The band of the C-C stretch of CH3 bonded to C (mixed with the rock of CH3 bonded to C; the 2nd highest in wavenumber of 3 such; 2 modes per cell) at the reacting site after the step N-H* + Mo(NtBu)2(NMe2)2 → N-Mo(NtBu)2(NMe2)* + HNMe2 on β-Si3N4(0001) with 6.0 NH2 and 6.0 NH per nm² (1.5 nm² cell) was studied in r2SCAN+rVV10 (remark: such values missed their lab check in r2SCAN+rVV10; the product may have lower forms), where its intensity-weighted band center in the harmonic approximation equals 917 cm^-1 and its harmonic wavenumber with deuterium substituted for hydrogen equals 739 cm^-1.